Computed values

orthorhombic KFeCl3 (Pnma, #62) / r²SCAN+U+rVV10 / largest altermagnetic splitting between spin-up and spin-down bands: 0.03 eV / average altermagnetic spin splitting: 0.002 eV / energy of the lowest non-altermagnetic order relative to the lowest altermagnetic order: 0.0 meV per magnetic atom
monoclinic NaAgOs2O6 (P2/c, #13) / DFT-r2SCAN / largest altermagnetic splitting between spin-up and spin-down bands: 0.17 eV / average altermagnetic spin splitting: 0.033 eV / energy of the lowest non-altermagnetic order relative to the lowest altermagnetic order: 96.8 meV per magnetic atom
tetragonal NaMn2SbSe (I4mm, #107) / DFT-r2SCAN / largest altermagnetic splitting between spin-up and spin-down bands: 0.57 eV / average altermagnetic spin splitting: 0.225 eV / energy of the lowest non-altermagnetic order relative to the lowest altermagnetic order: 3.7 meV per magnetic atom
orthorhombic TlCuFe2O4 (Fmm2, #42) / r²SCAN+rVV10 / largest altermagnetic splitting between spin-up and spin-down bands: 0.42 eV / average altermagnetic spin splitting: 0.053 eV / energy of the lowest non-altermagnetic order relative to the lowest altermagnetic order: 1.5 meV per magnetic atom
monoclinic Mg4Ni2PtO8 (C2/m, #12) / r²SCAN+U / largest altermagnetic splitting between spin-up and spin-down bands: 0.40 eV / average altermagnetic spin splitting: 0.060 eV / energy of the lowest non-altermagnetic order relative to the lowest altermagnetic order: 33.6 meV per magnetic atom
orthorhombic WBr2Cl (Fddd, #70) / r²SCAN+U / largest altermagnetic splitting between spin-up and spin-down bands: 0.20 eV / average altermagnetic spin splitting: 0.049 eV / energy of the lowest non-altermagnetic order relative to the lowest altermagnetic order: 5.1 meV per magnetic atom
MnCl2 (Pnnm) / r²SCAN+U / largest altermagnetic splitting between spin-up and spin-down bands: 0.38 eV / average altermagnetic spin splitting: 0.091 eV / energy of the lowest non-altermagnetic order relative to the lowest altermagnetic order: 13.4 meV per magnetic atom
perovskite sodium nickel trifluoride / r²SCAN+U / largest altermagnetic splitting between spin-up and spin-down bands: 0.09 eV / average altermagnetic spin splitting: 0.008 eV / energy of the lowest non-altermagnetic order relative to the lowest altermagnetic order: 13.1 meV per magnetic atom
β-sodium ferrite / r²SCAN+U / largest altermagnetic splitting between spin-up and spin-down bands: 0.21 eV / average altermagnetic spin splitting: 0.022 eV / energy of the lowest non-altermagnetic order relative to the lowest altermagnetic order: 63.5 meV per magnetic atom
tetragonal Cs2ZnMn2Se4 (P4_2/nnm, #134) / r²SCAN+rVV10 / largest altermagnetic splitting between spin-up and spin-down bands: 0.45 eV / average altermagnetic spin splitting: 0.064 eV / energy of the lowest non-altermagnetic order relative to the lowest altermagnetic order: 0.2 meV per magnetic atom
HoFeO3 (Pnma) / r²SCAN+U / largest altermagnetic splitting between spin-up and spin-down bands: 0.12 eV / average altermagnetic spin splitting: 0.020 eV / energy of the lowest non-altermagnetic order relative to the lowest altermagnetic order: 27.9 meV per magnetic atom
perovskite NdVO3 / r²SCAN+U / largest altermagnetic splitting between spin-up and spin-down bands: 0.05 eV / average altermagnetic spin splitting: 0.012 eV / energy of the lowest non-altermagnetic order relative to the lowest altermagnetic order: 6.7 meV per magnetic atom